With r2SCAN with HSE06's shift, we obtain for amorphous 90.7SiO2–9.3Li2O (mol%) (remark: a learned potential made the glass) a calculated Tauc bandgap Eg of 7.18 eV and a n (λ = 633 nm) of 1.494.